DFT results

compound  case  functional  remark  result
Si-OH/Ge-H-terminated Si0.5Ge0.5(100), every dimer having OH on its Si and H on its Ge, on alternate sides of the row  reaction O-H* + Hf(NMe2)4 → O-Hf(NMe2)3* + HNMe2 (Hf(NMe2)4 = tetrakis(dimethylamido)hafnium) at a full inhibitor layer of (dimethylamino)trimethylsilane (bound by SiMe3(NMe2) + H* → SiC3H9* + C2H7N; 3.3 per nm²), less one molecule per cell,, supercell area of 1.22 nm²  rev-vdW-DF2//r²SCAN+rVV10  not checked against measurements; one random arrangement of the alloy  adsorbed-product state energy with respect to the isolated reactants -0.85 eV; energy of the separated products relative to the separated reactants -1.11 eV
amorphous Al2O3 with 7.2 OH per nm²  reaction GeCl4 → GeCl3* + Cl* (with one of the surface's OH pulled off it and onto the Ge, so that the unit has no bond to the surface), 1.11 nm² cell  optB88-vdW//r²SCAN+rVV10  not checked against measurements; a product has no bond to the surface, and might desorb; one patch of a glass that a learned potential made; the slab has a lower form  adsorbed-product state energy with respect to the isolated reactants -1.09 eV
pristine TiN(100)  reaction Ru(tmm)(CO)3 → Ru(tmm)(CO)2* + CO* (Ru(tmm)(CO)3 = tricarbonyl(trimethylenemethane)ruthenium) at a full inhibitor layer of isopropanol (bound by iPrOH → C3H7O* + ½ H2; 5.0 per nm²), less one molecule per cell,, supercell area of 1.78 nm²  r²SCAN+rVV10  not checked against measurements  adsorbed-product state energy with respect to the isolated reactants 0.34 eV
W (110), bare  reaction Hf(NMe2)4 → C8H23HfN4* + H* (by C-H scission; Hf(NMe2)4 = tetrakis(dimethylamido)hafnium) at a full inhibitor layer of (3-aminopropyl)triethoxysilane (bound by APTES → SiC7H18NO2* + C2H5O*; 1.3 per nm²), less one molecule per cell,, supercell area of 1.48 nm²  optB88-vdW//r²SCAN+rVV10  not checked against measurements  adsorbed-product state energy with respect to the isolated reactants -2.64 eV
monoclinic HfO2(-111) hydroxylated to 2.3 OH/nm² at terminal sites and 2.3 OH/nm² at bridging sites  reaction C4H9S* + H* → BuSH at a full inhibitor layer of butanethiol (bound by BuSH + OH* → C4H9S* + H2O; 3.8 per nm²), supercell area of 1.31 nm²  rev-vdW-DF2//r²SCAN+rVV10  r2SCAN+rVV10 missed its lab check on layers' densities and losses  reaction energy to the adsorbed products 0.55 eV; energy of reaction to the separated products 1.71 eV; ΔE_des (gaseous product) 1.15 eV
bare Pt(111)  reaction C4H9S* + H2 → BuSH + H* at a full inhibitor layer of butanethiol (bound by BuSH → C4H9S* + ½ H2; 5.4 per nm²), 1.67 nm² cell  optB88-vdW//r²SCAN+rVV10  r2SCAN+rVV10 missed its lab check on layers' densities and losses; the reference surface relaxed to a lower form  adsorbed-product state energy with respect to the isolated reactants 0.57 eV; energy of the separated products relative to the separated reactants 1.22 eV; ΔE_des (gaseous product) 0.64 eV
Ru (0001), bare  reaction NiCp2 → Ni(C5H5)* + C5H5* (NiCp2 = bis(cyclopentadienyl)nickel) at a full inhibitor layer of aniline (bound by aniline → C6H6N* + ½ H2; 1.9 per nm²), less one molecule per cell,, supercell area of 1.57 nm²  r²SCAN+rVV10  not checked against measurements  adsorbed-product state energy with respect to the isolated reactants -4.09 eV
amorphous SiO2 film surface with an areal OH density of 4.1/nm²  reaction O-[C3H9Si]* + Co(iPr-amd)2 → O-Co(iPr-amd)* + [C3H9Si]iPr-amd (Co(iPr-amd)2 = bis(N,N'-diisopropylacetamidinato)cobalt) at a full inhibitor layer of (dimethylamino)trimethylsilane (bound by SiMe3(NMe2) + H* → SiC3H9* + C2H7N; 2.8 per nm²), supercell area of 1.45 nm²  HSE06-D3(BJ)//r²SCAN+rVV10  not checked against measurements; its electronic state is in doubt; one patch of a glass that a learned potential made; the slab has a lower form  energy of the separated products relative to the separated reactants 1.83 eV